First-principles data

At the r2SCAN level, hexagonal AlGaY (#187) shows a magnetization M of 0.00 Bohr magnetons per atom.

At the r2SCAN level, orthorhombic rubidium fluoroborate (RbBF4) (#44) shows a magnetization M of 0.00 Bohr magnetons per atom.